{"formula": "Sr3Ni2O6", "sg": "R-3c", "xc": "r2SCAN+U shifted to the HSE06 gap", "refractive index at 589 nm (across c)": 2.27, "refractive index at 589 nm (along c)": 2.40}
{"formula": "CdRb3B5O10", "sg": "P2_1/c, no. 14", "xc": "r²SCAN", "shear modulus [GPa]": 9.3, "Young's modulus [GPa]": 25.4, "Poisson ratio": 0.37, "density [g/cm³]": 3.38, "hydrostatic bulk modulus [GPa]": 30.6, "universal anisotropy index": 3.7}
{"formula": "K2NaCoN6O12", "sg": "Fm-3, no. 202", "xc": "r2SCAN+U", "formation energy [eV per atom]": -0.85}
{"formula": "CuNa2O2", "sg": "Immm, no. 71", "xc": "r²SCAN", "electron mass (along a) [m_e]": 1.5, "electron mass (along c) [m_e]": 1.7, "electron mass (along b) [m_e]": 2.3}
{"formula": "ErTlTe2", "sg": "R-3m, no. 166", "xc": "r2SCAN+rVV10", "electron mass (in the ab plane) [m_e]": 0.37, "electron mass (along c) [m_e]": 3.7}
{"formula": "Al10Sr5Si14O48", "sg": "P1, no. 1", "xc": "HSE06", "calculated band gap [eV]": 6.12}
{"formula": "YRh2Ge", "sg": "I4/mmm", "xc": "r²SCAN", "wavelength (dip in reflectance) [nm]": 480, "reflectance (dip in reflectance) [%]": 47}
{"formula": "Al5Co2", "sg": "P6_3/mmc, no. 194", "xc": "r²SCAN", "nearest neighbours (Co–Al) [Å]": 2.32}
{"formula": "WZr5", "sg": "Cm, no. 8", "xc": "r²SCAN", "interband ε2 (3 eV)": 16, "interband ε2 (5 eV)": 11}
{"formula": "Sb2Se2S", "sg": "R-3m", "xc": "r2SCAN+rVV10", "mean electron effective mass [electron masses]": 0.15}
{"formula": "Tm6SeO12", "sg": "R-3, no. 148", "xc": "r²SCAN", "electron mass (in the ab plane) [m_e]": 0.90, "electron mass (along c) [m_e]": 1.3}
{"formula": "AgAu8Ge2", "sg": "C2/m", "xc": "r²SCAN", "formation energy [eV per atom]": 0.07}
{"formula": "SnHgCu2Te2Se2", "sg": "C2, no. 5", "xc": "r2SCAN+rVV10", "electrons per atom (filled shells, Cu 3d)": 9.8, "band centre from the Fermi level (filled shells, Cu 3d) [eV]": -2.27, "electrons per atom (filled shells, Hg 5d)": 10, "band centre from the Fermi level (filled shells, Hg 5d) [eV]": -7.38, "electrons per atom (filled shells, Sn 5s)": 1.4, "band centre from the Fermi level (filled shells, Sn 5s) [eV]": -8.35}
{"formula": "MgCa5S6", "sg": "C2/m, no. 12", "xc": "r²SCAN", "shear modulus [GPa]": 43.4, "Young's modulus [GPa]": 106, "Poisson ratio": 0.22, "density [g/cm³]": 2.60, "hydrostatic bulk modulus [GPa]": 63.4, "universal anisotropy index": 0.13}
{"formula": "YHf2Pd9", "sg": "P4/mmm", "xc": "r²SCAN", "states at Fermi level with spin-orbit coupling [per eV per atom]": 0.12}
{"formula": "NaK2SbSe4", "sg": "I-42m, no. 121", "xc": "r2SCAN+rVV10", "electron mass (in the ab plane) [m_e]": 0.66, "electron mass (along c) [m_e]": 0.79}